Computed values

m-ZrO2, oxygen-site vacancy adjacent to a zirconium-site vacancy, charge -1, spin 1/2, on the O site with 3 Zr at a mean 2.09 Å, about C1 symmetry, nucleus: Zr with 7 O at 2.05 to 2.27 Å, 4.63 Å from the atom with the most spin by r2SCAN on HSE06 geometries (remark: this charge is never the stable one; the isotropic part lacks core polarization; in a test radical the isotropic part was over 25% off the all-electron value) -> ⁹¹Zr dipolar hyperfine term T (A∥ = a_iso + 2T) -0.99 MHz